First-principles data

Calculations on a dilute In impurity in monoclinic TiNb5C6 (C2/m) with r²SCAN yield a dilute heat of solution of In of 3.75 eV, an enthalpy of solution of In at saturation of 3.75 eV and a change in crystal volume on incorporating a single indium impurity of 3.9 Å^3.